First-principles data

We ran PBEsol + Landauer transport on F at the Σ13 (510)[001] symmetric tilt grain boundary in bcc W (interstitial, 1.3 solute atoms per nm²) (remark: the same calculation in r2SCAN missed its lab check on pure metals' clean boundaries; may not be converged) and found that its increase in resistance-area product over the clean boundary is 0.422 fΩ m², its areal resistance is 1.18 fΩ m², its mean electron reflectivity is 53.1 % and its G/A (Landauer) is 0.4510 ×10¹⁵ S/m².
We ran r2SCAN + Landauer transport on fcc Ir Σ5 (310)[001] symmetric tilt grain boundary with Mn segregant (substituted for Ir, areal solute concentration 1.07 atoms/nm²) (remark: this method missed its lab check on pure metals' clean boundaries; what a magnetic solute adds depends strongly on the functional; may not be converged) and found that its increase in resistance-area product over the clean boundary is 0 fΩ m², its areal resistance is 0.790 fΩ m², its mean electron reflectivity is 61.7 % and its G/A (Landauer) is 0.7820 ×10¹⁵ S/m².